Calculated properties

With r2SCAN meta-GGA, we obtain for a Ga atom (bonded to 5 O; to 4 O without the defect; 3.96 Å from the defect) at an O vacancy (charge +2; the missing O was bonded to 3 In; nearest metals In at 2.2 Å, In at 2.3 Å, In at 2.4 Å, Zn at 2.8 Å and Ga at 3.4 Å) in a-InGaZnO₄ model prepared by cooling at 3 K/ps (remark: not checked against measurements; a learned potential made the glass; includes a lasting rearrangement of the glass; without the cell's charged background, about 0.2 eV higher per unit of positive charge; with the core hole its sign may differ) an initial-state Ga 1s binding-energy shift (relative to its element's mean in the defect-free film) of 0.29 eV and an initial-state Ga 1s binding-energy shift (relative to the same atom without the defect) of -0.28 eV.